LAK on r2SCAN geometries predicts that an O atom (bonded to 1 In and 2 Ga; to 2 In and 2 Ga without the defect; 2.71 Å from the defect) at an O vacancy holding one H (charge -1; as H on metal; the missing O was bonded to 2 In and 2 Ga; nearest metals Ga at 2.1 Å, In at 2.4 Å, Ga at 2.4 Å, In at 2.8 Å and In at 3.2 Å) in amorphous InGaZnO4 quenched at 270 K/ps (remark: such values missed their lab check; a learned potential made the glass; it may ionize in a larger cell; metals trap two of the electrons, and in HSE06 such forms are almost never as stable as charge +1; includes a lasting rearrangement of the glass) has a ¹⁷O quadrupolar coupling constant C_Q of 2.86 MHz.